{"formula": "Zr2TiGeO8", "sg": "#1", "case": "neutral oxygen vacancy defect (site 4 of 4), vs. pure elements, 36 atoms/cell", "xc": "HSE06", "energy of formation [eV]": 6.1}
{"formula": "Zr2TiMo3N6", "sg": "#149", "case": "neutral titanium on the molybdenum site (site 1 of 3), vs. pure elements, 36 atoms/cell", "xc": "r2SCAN-L", "remark": "doubtful: it includes the strain energy of another functional's geometry", "energy of formation [eV]": -2.4}
{"formula": "Cu9Zn2Ge", "sg": "#123", "case": "neutral zinc on the germanium site, vs. pure elements, 48 atoms/cell", "xc": "HSE06", "remark": "doubtful: it includes the strain energy of another functional's geometry", "energy of formation [eV]": -0.2}
{"formula": "In5GaNAs5", "sg": "#1", "case": "neutral arsenic vacancy defect (site 4 of 5), vs. pure elements, 24 atoms/cell", "xc": "r²SCAN", "energy of formation [eV]": 2.4}
{"formula": "ScZr6N8", "sg": "#225", "case": "neutral nitrogen self-interstitial, vs. pure elements, 30 atoms/cell", "xc": "r²SCAN", "energy of formation [eV]": 3.2}
{"formula": "Hf4SnC2Bi", "sg": "#187", "case": "neutral bismuth on the hafnium site (site 1 of 2), vs. pure elements, 32 atoms/cell", "xc": "MACE-MPA-0 (machine-learned potential)", "energy of formation [eV]": 4.2}
{"formula": "MgY4Rh5", "sg": "#123", "case": "neutral rhodium vacancy defect (site 1 of 3), vs. pure elements, 40 atoms/cell", "xc": "PBEsol", "energy of formation [eV]": 1.7}
{"formula": "In3Ga2P5", "sg": "C2", "case": "neutral Ga-on-P antisite (site 3 of 3), 30-atom cell, from the pure elements", "xc": "HSE06", "remark": "doubtful: it includes the strain energy of another functional's geometry", "energy of formation [eV]": 3.0}
{"formula": "La2ScZn", "sg": "P4mm", "case": "neutral Zn vacancy, 32-atom cell, from the pure elements", "xc": "SOGGA", "remark": "doubtful: it includes the strain energy of another functional's geometry", "energy of formation [eV]": 1.5}
{"formula": "Y2Pt3AlSi4", "sg": "#115", "case": "neutral platinum on the yttrium site, vs. pure elements, 30 atoms/cell", "xc": "PBEsol", "energy of formation [eV]": 3.4}
{"formula": "Sr2ZnNSb", "sg": "#11", "case": "neutral antimony on the zinc site, vs. pure elements, 30 atoms/cell", "xc": "r2SCAN+D3(BJ)", "remark": "doubtful: it includes the strain energy of another functional's geometry", "energy of formation [eV]": 1.6}
{"formula": "Ni3AgCu4", "sg": "#25", "case": "neutral nickel vacancy defect (next to 6 Cu and 6 Ni), vs. pure elements, 32 atoms/cell", "xc": "r2SCAN+rVV10", "remark": "doubtful: it includes the strain energy of another functional's geometry", "energy of formation [eV]": 1.7}